Simulation summary

Within SG4, a (110) slab of cubic HgTl (Pm-3m, no. 221) (10.6 Å slab) (remark: doubtful) is found to have a mean density of states in a window of roughly ±0.2 eV centred on E_F of 0.466 states/eV per atom.
A (001) slab of orthorhombic Al2CaGa (Pnma, no. 62) (5.6 Å slab) was studied in PBEsol (remark: doubtful), where its mean density of states in a window of roughly ±0.2 eV centred on E_F equals 0.474 states/eV per atom.
Within PBEsol, a (11-20) slab of rhombohedral CuSiSr2 (R3m, no. 160) (4.2 Å slab) is found to have a mean density of states in a window of roughly ±0.2 eV centred on E_F of 0.705 states/eV per atom.
Within HSE06, rhombohedral AlSr (R-3m, no. 166) is found to have a mean density of states in a window of roughly ±0.2 eV centred on E_F of 0.409 states/eV per atom and a mean carrier speed at the Fermi energy of 3.812 10⁵ m/s.